Computed values

magnesium manganese selenide MgMn2Se3 (Immm), (101) surface plane, terminated by MnSe over MgSe, from the bulk band edges by r2SCAN => CBM depth below vacuum 3.2 eV
Zn4P6N12Se (100) (I-43m), terminated by half a layer of P over 2 Zn, from the bulk band edges by r2SCAN => CBM depth below vacuum 1.9 eV
Li3AuS2 (Ibam), (011) surface, ending in half a plane of Li over S, from the bulk band edges by HSE06 => CBM depth below vacuum 2.7 eV
C24H28Nd2O26 (P-1), (001) surface, ending in O over H and HO, from the bulk band edges by HSE06 (remark: 4f levels left out) => CBM depth below vacuum 3.0 eV
potassium nickel oxide K2NiO2 (I4/mmm), (110) surface plane, terminated by K2NiO2 over K2NiO2, from the bulk band edges by HSE06 => CBM depth below vacuum 1.4 eV
ordered WSe1.5S0.5 (0001) (P-6m2), terminated by Se over W, Se, Se, W, Se and S, from the bulk band edges by r²SCAN+rVV10 => CBM depth below vacuum 4.5 eV
Ba-Ag-Bi compound Ba8AgBi5 (I-4), (001) surface plane, terminated by half a layer of Ag over 2 Ba, from the bulk band edges by r²SCAN+rVV10 => CBM depth below vacuum 2.3 eV
barium titanium oxide BaTi8O16 (P-1), (010) surface plane, terminated by Ba over 2 O, from the bulk band edges by r²SCAN+U => CBM depth below vacuum 1.8 eV
MgGaO(BO3) (Pnma), (001) surface, ending in half a plane of O over Ga, from the bulk band edges by HSE06 => CBM depth below vacuum 3.5 eV
La6ZnGe2S14 (P3), (10-10) surface, ending in half a plane of Zn over S, from the bulk band edges by r2SCAN => CBM depth below vacuum 3.1 eV
Cu3PSe2S2 (100) (Pmn21), terminated by CuPSe2 over S, from the bulk band edges by r2SCAN => CBM depth below vacuum 4.8 eV
yttrium bismuth oxide Y3BiO3 (C2/m), (001) surface plane, terminated by Y over O, from the bulk band edges by HSE06 => CBM depth below vacuum 1.4 eV